DFT results

We ran r²SCAN+rVV10 on a free-standing (101) film of 7 cation layers cut from monoclinic (P21/c) Hf0.5Zr0.5O2 (Hf and Zr in alternate planes, bare) (remark: the same calculation in HSE06 missed its lab check; the k-mesh can miss a band edge) and found that its ionization energy (IE) from the bulk VBM to the mean vacuum level of the two faces is 6.29 eV. We ran ωB97M-V//PBE0-D3(BJ) on the gas-phase reaction Ir(allyl)(CO)3 → Ir(CO)3 + allyl (remark: not checked against measurements) and found that its reaction enthalpy for bond cleavage at 298 K is 273.9 kJ mol⁻¹, its ΔG_rxn at 298 K and 1 bar is 216 kJ mol⁻¹, its ΔG_rxn at 500 K and 1 bar is 175 kJ mol⁻¹ and its ΔG_rxn at 700 K and 1 bar is 134 kJ mol⁻¹. When S_Se in free-standing monolayer 1T-ZrSe2 is calculated with dielectric-dependent range-separated hybrid r²SCAN, the q at E_F = E_VBM + E_g/2 is 0.00 e and the unique stable charge state is 0.00 e. We ran ωB97M-V//r²SCAN+rVV10 on H2O on the pristine SrO-terminated (001) surface of tetragonal SrTiO3 (coverage 0.83 per nm², reacted: split into OH (on Sr) and H (on O), 1 O-H bond opened) (remark: the real surface's reconstruction is left out; other products may be lower) and found that its adsorption energy with surface reaction, referenced to the gas-phase molecule (exothermic negative) is -1.45 eV. We ran LAK on r²SCAN geometries on an O atom (bonded to 1 In and 2 Ga; 2.75 Å from the defect) at an O vacancy holding two H (charge 0; as two H on metals; the missing O was bonded to 1 In, 2 Ga and 1 Zn; nearest metals Ga at 1.8 Å, Ga at 2.1 Å, In at 2.1 Å, Zn at 2.6 Å and Zn at 3.6 Å) in In-Ga-Zn oxide (amorphous, 1:2:1 metal atomic ratio) (remark: such values missed their lab check; a learned potential made the glass) and found that its NQCC C_Q for ¹⁷O is 5.74 MHz. We ran transition-state theory on r²SCAN+rVV10 on the reaction Ru(tmm)(CO)3 → Ru(tmm)(CO)2* + CO (Ru(tmm)(CO)3 = tricarbonyl(trimethylenemethane)ruthenium) at a full inhibitor layer of aniline (bound by aniline + OH* → C6H6N* + H2O; 2.7 per nm²), less one molecule per cell, on a-TiO2 with an OH site density of 4.1 sites/nm² (supercell area 1.46 nm², p_gas = 10 Pa) (remark: not checked against measurements; an unconfirmed saddle; one patch of a glass that a learned potential made; with estimated vibrations) and found that its log₁₀ of the Arrhenius prefactor for the surface reaction starting from the adsorbed state, in s⁻¹, at 250 °C is 12.7 and its log10(k/s⁻¹) from the adsorbed state at 250 °C is -2.7. We ran r²SCAN with spin–orbit coupling + Boltzmann transport with a constant mean free path on W2N (space group I41/amd) (r2SCAN structure) (remark: the same calculation in r2SCAN missed its lab check; the lattice has imaginary phonons at 295 K in one or more functionals) and found that its ordinary Hall coefficient R_0 at 295 K in a weak field parallel to a (negative for electron-like carriers) is -2.36 ×10⁻¹⁰ m³/C, its low-field ordinary Hall coefficient R_H at 295 K for B ∥ c is -1.65 ×10⁻¹⁰ m³/C and its 295 K ordinary Hall coeff. (low field, avg. over directions, − for electrons, + for holes) is -2.13 ×10⁻¹⁰ m³/C. We ran harmonic transition-state theory on rev-vdW-DF2 on the elementary step COH* + * → CO* + H* on Ir(111) (remark: this method missed its lab check on barriers) and found that its log10(k_f/s⁻¹) at 200 °C is 2.9, its log10(k_f/s⁻¹) at 300 °C is 4.6, its log10(k_f/s⁻¹) at 400 °C is 5.8 and its log10 of the backward rate constant in site⁻¹ s⁻¹ at 300 °C and unit coverages is -2.8. When an additional iridium atom in the amorphous Hf41Si11N48 matrix (atom relaxed after insertion at the largest voids, unweighted mean over sites) is calculated with r2SCAN meta-GGA (remark: this method missed its lab check; a learned potential made the glass; single hops understate the barrier to diffusion), the E_m of the easiest single hop is 2.03 eV and the solution energy at the transition state of the lowest-barrier hop (bulk Ir reference) is 1.27 eV. When the reaction Si-H* + HfCp2Me2 → Si-Me* + HfH(C5H5)2Me (HfCp2Me2 = bis(cyclopentadienyl)dimethylhafnium) on Si(100)-(2×1) with H-Si-Si-H surface dimers (one H per dimer atom) (supercell area 1.18 nm², p_gas = 10 Pa) is calculated with transition-state theory on rev-vdW-DF2//r²SCAN+rVV10 (remark: this method missed its lab check on sticking probabilities; with estimated vibrations), the log10(net TOF / s⁻¹) at 150 °C, without competing reactions is -10.6, the log10(net TOF / s⁻¹) at 250 °C, without competing reactions is -9.1, the log10(net TOF / s⁻¹) at 350 °C, without competing reactions is -8.1 and the log10(net TOF / s⁻¹) at 450 °C, without competing reactions is -7.3. When the reaction [C5H7O2]* + MoO2Cl2 → Cl* + [C5H7O2]MoO2Cl* at a full inhibitor layer of acetylacetone (enol) (bound by Hacac → C5H7O2* + ½ H2; 3.3 per nm²) on bare Mo(110) (1.54 nm² cell) is calculated with r²SCAN+rVV10 (remark: not checked against measurements; an unconfirmed saddle), the transition-state energy referenced to the reactants at infinite separation is 0.64 eV. When the reaction O-H* + (O)2MoCl3* → (O)3MoCl2* + HCl (later ligand exchange; following O-H* + MoCl5 → O-MoCl4* + HCl and then O-H* + O-MoCl4* → (O)2MoCl3* + HCl; the grafted Mo is bonded to two O and one OH of the surface) on hydroxylated α-Al2O3(0001) surface (15.3 bridging OH nm⁻²) (1.37 nm² surface cell) is calculated with HSE06-D3(BJ)//r²SCAN+rVV10 (remark: not checked against measurements), the E_des of the gaseous product is 0.49 eV. We ran HSE06-D3(BJ)//r²SCAN+rVV10 on the reaction O-H* + O-WF5* → (O)2WF4* + HF (later ligand exchange; following O-H* + WF6 → O-WF5* + HF; the grafted W is bonded to one O and one OH of the surface) on amorphous InGaZnO4 surface bearing 6.9 OH groups per nm² (1.16 nm² surface cell) (remark: not checked against measurements; one patch of a glass that a learned potential made) and found that its reaction energy with products at infinite separation is 0.21 eV, its energy change of reaction up to the adsorbed products is 0.04 eV and its E_des of the gaseous product is 0.18 eV. When gaseous GaH3(NCMe)⁺ (doublet, cation of: (acetonitrile)trihydridogallium) is calculated with ωB97X-D3(BJ), the net Hirshfeld charge on the Ga atom is 0.57 e, the least positive Hirshfeld partial charge on a single terminal hydrogen at the gallium center is -0.05 e, the maximum Hirshfeld charge q of an individual terminal H on the central Ga atom is 0.04 e, the Hirshfeld charge on the acetonitrile ligand is 0.41 e, the Hirshfeld spin population on the Ga atom is 0.33 and the lowest net Hirshfeld spin on a single-atom hydrogen ligand of the gallium center is -0.01. We ran ωB97M-V/C-PCM//B3LYP-D4 on the aqueous cleavage of the Si-C bond of Si(OH)2F-CH2SiH3 (a cluster model of SiC or SiCO) by HF (3 further explicit waters, etchant at 1 mol/L, direct path with no adduct) (remark: this method missed its lab check; the change with temperature is unreliable) and found that its log10 of the Eyring rate constant per bond (s⁻¹) at 80 °C and 1 M etchant is -12.7. When the aqueous cleavage of the In-N bond of [In(OH)3-NH2]⁻ (a cluster model of InN in an alkali) by water (hydrolysis in pure water, 3 additional explicit water molecules) is calculated with ωB97M-V/C-PCM//B3LYP-D4 (remark: this method missed its lab check; includes the metal's uptake of water; the metal may hold too few waters), the ΔG of the reactant complex vs. separated reactants (25 °C) is -58.4 kJ mol⁻¹, the activation free energy ΔG‡ for breaking the In-N bond at 25 °C (referenced to infinitely separated reactants) is -33.7 kJ mol⁻¹ and the ΔG of the product complex vs. separated reactants (25 °C) is -36.9 kJ mol⁻¹. We ran r²SCAN+rVV10 on layered hexagonal AlN co-doped with 8.33 cat% Zn and 8.33 cat% Si, held flat (cell and ions relaxed to zero stress, single Al40Zn4Si4N48 SQS cell) (remark: not checked against measurements) and found that its a-axis lattice constant is 3.284 Å and its c-axis lattice parameter is 4.173 Å. When CH3CHCH adsorbed on Hf/N-terminated HfN(100) is calculated with r²SCAN+rVV10//rev-vdW-DF2 (remark: the same calculation in rev-vdW-DF2 missed its lab check; the program warned about an electronic state), the formation energy (reference species: CH4(g), H2(g)) is 2.50 eV. We ran r²SCAN + T-matrix and Boltzmann transport on a Pb dopant on a Ga site (PbGa) in α-GaN (+1 charge state, 1 × 10²⁰ defects per cm³, excluding scattering by free carriers, isotropic average) (remark: this method missed its lab check on dopants that give free carriers; the defect's scattering is probably a little low) and found that its lattice thermal conductivity (T = 300 K, boundary mean free path Λ_b = 20 nm) is 16.7 W/mK, its lattice thermal conductivity (T = 300 K, boundary mean free path Λ_b = 100 nm) is 35.8 W/mK and its lattice thermal conductivity (T = 300 K, boundary mean free path Λ_b = 1000 nm) is 60.6 W/mK. When the gas-phase dissociative ionization e⁻ + PtBr(CO)2 → Pt(CO)2⁺ + Br + 2 e⁻ is calculated with r²SCAN-D4//ωB97X-D3(BJ) (remark: not checked against measurements), the reaction threshold energy from thermochemistry at 0 K is 11.17 eV. We ran B2GP-PLYP-D3(BJ)//ωB97X-D3(BJ) on the gas-phase ion-pair formation e⁻ + InBr3(thf) → InBr2(thf)⁺ + Br⁻ + e⁻ (thf: tetrahydrofuran) (remark: not checked against measurements) and found that its reaction threshold energy from thermochemistry at 0 K is 6.76 eV. When La-substituted Al0.83Sc0.17N in the zinc blende structure, with a La cation site fraction of 4.17% (cell and ions relaxed to zero stress, single Al38Sc8La2N48 SQS cell) is calculated with DFT-LDA (remark: not checked against measurements), the a-axis lattice constant is 4.466 Å. We ran ωB97X-D3(BJ) on gaseous TeCl2⁻ (doublet, anion of: tellurium dichloride) and found that its tellurium–chlorine distance (centre to ligand) is 2.563 Å and its ∠Cl–Te–Cl is 180 deg. We ran RPBE//r²SCAN+rVV10 on the reaction SnCl3* + F* → Sn vacancy + SnFCl3(g) at a top Sn atom (originally bonded to 6 F) on SnF4 (001) (1.65 nm² surface cell) (remark: not checked against measurements; a state may be metastable) and found that its desorption energy of the volatile etch product is -0.26 eV.